DFT results

1. tetragonal Cu2 Hf1 Mn1 S4 [I-42m, tetragonal]: MACE-MPA-0 (machine-learned potential) (remark: not the ground state) G_H 18.05 GPa, Hill Young's modulus E_H 49.87 GPa, elastic stiffness constant C11 85.80 GPa, elastic stiffness constant C12 61.76 GPa, elastic stiffness constant C13 62.95 GPa, elastic stiffness constant C33 85.81 GPa
2. monoclinic In1 Se4 V1 [P21/c, monoclinic], uniaxially strained by -0.5% along [010]: DFT (PBEsol) unit-cell parameter a 6.274 Å, b 6.313 Å, c 6.369 Å, density 6.344 g/cm3, avg. NN distance r_NN 2.506 Å, distance from selenium to the closest atom in its first coordination shell 2.441 Å
3. orthorhombic B5 N6 Sc1 [Amm2, orthorhombic]: PBE+D3(BJ) direction-averaged hole mass m_h (harmonic mean) 1.364 m₀
4. orthorhombic Ti3 Zn1 [Pmm2, orthorhombic]: r2SCAN meta-GGA density of states within about 0.2 eV of the Fermi energy 0.857 states/eV per atom, average electron speed at the Fermi level 1.597 10⁵ m/s
5. RbMnMo2O8 [C2/m]: PBE+U E_form -2.13 eV per atom
6. trigonal Mo1 S2 Se2 W1 [P3m1, trigonal]: PBE+D3(BJ) V/N 18.5 Å³/atom
7. Ga5AlSb6 [Pm]: DFT (PBEsol) calculated VBM–CBM gap 0.15 eV
8. cubic sodium hexafluoroindate [Fm-3m, cubic]: DFT (PBEsol) (remark: doubtful) direction-averaged hole mass m_h (harmonic mean) 3.408 m₀